DFT results

We ran PET-OMat-S+D3(BJ) (machine-learned potential) on monoclinic Cu2SiS3 (Cc, monoclinic) (ε_biax = +3% in the (001) plane) and found that its energy relative to the unstrained structure is 15.48 meV per atom and its mean biaxial stress (tension positive) is 4.743 GPa.